Simulation summary

[HSE] orthorhombic perovskite O3RhTb, (010) facet, terminated by half a layer of Rh, with O beneath, from the bulk band edges (remark: 4f levels left out): EA = 4.33 eV
[r²SCAN] β-Er2O7Si2, (110) facet, terminated by 2 O, with Er beneath, from the bulk band edges (remark: 4f levels left out): EA = 1.86 eV
[r²SCAN] BeO4Zn3 (Pmn21), (010) facet, Zn2O2-terminated, with BeO beneath, from the bulk band edges: EA = 4.06 eV
[r²SCAN] DyPS4 (I41/acd), (213) facet, terminated by S (out of PS), with 2 S, S, 2 S, 2 Dy, P (out of PS) and P3S3 beneath, from the bulk band edges (remark: 4f levels left out): EA = 4.16 eV
[HSE] Ge2O7Sr2Zn melilite, (101) facet, terminated by O (out of GeO), with Sr, O, O, Ge (out of GeO) and O beneath, from the bulk band edges: EA = 2.13 eV
[r²SCAN] BCuSSe (Cc), (221) facet, CuS-terminated, with CuB2SeS beneath, from the bulk band edges: EA = 3.49 eV
[HSE] CrS3Y (Pnma), (010) facet, terminated by half a layer of Cr, with S beneath, from the bulk band edges: EA = 4.34 eV
[HSE] Br3NiRb (P63/mmc), (11-20) facet, Br-terminated, with RbNiBr beneath, from the bulk band edges: EA = 3.60 eV
[HSE] Ca2O9V2 (C2/c), (110) facet, terminated by 2 O, with CaO2 beneath, from the bulk band edges: EA = 3.64 eV
[r2SCAN+rVV10] Mg4STe3 (Pmn21), (100) facet, Mg2TeS-terminated, with Mg beneath, from the bulk band edges: EA = 2.94 eV
[HSE] α-F4OU, (11-20) facet, terminated by 2 F, with F beneath, from the bulk band edges: EA = 6.11 eV
[r²SCAN] BiIrSe (P213), (110) surface, ending in half a plane of Se over Ir, from the bulk band edges: EA = 4.23 eV
[HSE] Cd4Se5Zn (R3m), (11-20) facet, Cd4Se5Zn-terminated, with Cd4Se5Zn beneath, from the bulk band edges: EA = 4.63 eV
[r2SCAN+U] FeMg2O6Te (P1), (001) facet, Mg-terminated, with 3 O and Te beneath, from the bulk band edges: EA = 2.85 eV
[r2SCAN+rVV10] Ba2In5P5 (Pnma), (001) facet, InP-terminated, with In and P beneath, from the bulk band edges: EA = 3.70 eV
[HSE] pseudobrookite MgO5Ti2, (001) facet, terminated by half a layer of MgO, with O beneath, from the bulk band edges: EA = 2.59 eV
[r²SCAN] Rb2KScF6 (I4/m), (001) surface, ending in F over 2 Rb, from the bulk band edges: EA = -0.14 eV
[r²SCAN] I2O8U (P21/c), (011) facet, I-terminated, with O beneath, from the bulk band edges: EA = 4.64 eV
[r2SCAN+U] B2MnO6Zr (R-3), (01-12) facet, terminated by half a layer of O, with half a layer of B2O2, half a layer of O and MnZr beneath, from the bulk band edges: EA = 3.19 eV
[r²SCAN] luzonite-type Ga3InP4, (210) facet, terminated by half a layer of Ga, with P beneath, from the bulk band edges: EA = 3.64 eV
[HSE] LiSrBO3 (P21/c), (10-1) surface, ending in LiO over O, from the bulk band edges: EA = -0.23 eV
[r2SCAN+rVV10] Ba4Sb2Se11Si (Cmc21), (010) facet, Se-terminated, with Se beneath, from the bulk band edges: EA = 3.70 eV
[r²SCAN] P2PtSi3 (P1), (20-3) facet, terminated by PtSi1.5P (out of PtSi2P), with SiP beneath, from the bulk band edges: EA = 4.54 eV
[r2SCAN+U] CoCrO4 (Cmcm), (112) surface, ending in O over O, from the bulk band edges: EA = 5.87 eV
[HSE] wurtzite-kesterite Ag2S4SiZn, (011) facet, terminated by half a layer of Ag, with S beneath, from the bulk band edges: EA = 3.67 eV
[HSE] CsBa2Cr2F11 (I4/mmm), (001) surface, ending in CsF over Cr, from the bulk band edges: EA = 1.04 eV
[HSE] Al2As6Sr5 (Pbam), (010) facet, Sr-terminated, with Sr and As beneath, from the bulk band edges: EA = 1.13 eV
[HSE] GeO3Sr (P21/c), (100) facet, O-terminated, with Sr beneath, from the bulk band edges: EA = 0.82 eV
[r²SCAN] monoclinic Al2O9Y4, (20-1) facet, Al2O9Y4-terminated, with Al2O9Y4 beneath, from the bulk band edges: EA = 0.79 eV
[HSE] Ba2HoInSe5 (Cmc21), (010) surface, ending in Se over InSe, from the bulk band edges (remark: 4f levels left out): EA = 4.22 eV
[HSE] Ba3O6Sc2 (I4/mmm), (103) facet, Ba-terminated, with 2 O beneath, from the bulk band edges: EA = 0.48 eV
[HSE] O5Sb2 (C2/c), (100) facet, O-terminated, with Sb beneath, from the bulk band edges: EA = 6.60 eV